Computed values

[DFT-LDA] monoclinic sodium carbonate, biaxial ε∥ = -1.5%, (001) plane: mean electron mass = 0.62 electron masses
[PBE+D3] zincblende silicon carbide, biaxial ε∥ = +3%, (111) plane: mean electron mass = 0.30 electron masses [measured: unstrained SiC (zincblende, F-43m): electron mass = 0.31 m_e]